Simulation summary

crystal  space group  case  functional  result
hexagonal CaHfCu4Al2  P-6m2, hexagonal  substitutional Ti on the Hf site, sublattice concentration 1/4  DFT (PBEsol)  energy of substitution 0.25 eV
tetragonal Mg4CuZn(100) surface  I422, tetragonal  d_slab = 13.1 Å  r2SCAN+D3(BJ)  DOS within ~0.2 eV of E_F 0.405 states/eV per atom